First-principles data

[DFT (LDA)] CuIn₂GeO₆ (P6̄m2), biaxial ε∥ = -3%, (112̄0) plane: density of states within about 0.2 eV of the Fermi level = 0.155 states/eV per atom, mean in-plane stress, positive in tension = -2.010 GPa
[DFT (LDA)] PtAg3CuAl3 (P4mm): density of states within about 0.2 eV of the Fermi level = 0.286 states/eV per atom
[DFT (LDA)] MoReS₄ (Pm): density of states within about 0.2 eV of the Fermi level = 0.428 states/eV per atom
[DFT-PBE] GdYO₂ (R3m), biaxial ε∥ = -1%, (0001) plane (remark: doubtful): density of states within about 0.2 eV of the Fermi level = 0.771 states/eV per atom, spin polarisation near the Fermi level = 8.81 %
[DFT-PBE] TaTiC₂ (R3̄m), uniaxial [11̄00] strain of +2.4%: density of states within about 0.2 eV of the Fermi level = 0.303 states/eV per atom, mean Fermi velocity = 6.489 10⁵ m/s, energy relative to the unstrained cell = 8.996 meV/atom, uniaxial stress, positive in tension = 11.36 GPa
[DFT (LDA)] Mg₂AuAg (Fm3̄m), biaxial ε∥ = -1.5%, (111) plane: density of states within about 0.2 eV of the Fermi level = 0.257 states/eV per atom, mean Fermi velocity = 12.93 10⁵ m/s, mean in-plane stress, positive in tension = -3.148 GPa
[SCAN] WNbO₄ (Cmmm), uniaxial [010] strain of -1%: density of states within about 0.2 eV of the Fermi level = 0.464 states/eV per atom
[DFT-PBEsol] CeFeCoGe₂ (I4̄m2), biaxial ε∥ = +2%, (001) plane (remark: doubtful): density of states within about 0.2 eV of the Fermi level = 1.222 states/eV per atom